Crystal & Space group & System & Theory & Remark & E_strain [meV atom⁻¹] & Average in-plane stress (σ_xx + σ_yy)/2 (tensile > 0) [GPa] \\
\hline
CoAuNi2Si4 & Pm, monoclinic & -1% biaxial strain in the (001) plane & GFN1-xTB (tight binding) & doubtful: it relaxed to a cell whose proportions differ from the given one's by over 8% & 1.059 & -1.195 \\
2H-InAs & - & -1% biaxial strain in the (0001) plane & DFT (PBE) & - & 2.008 & -1.092 \\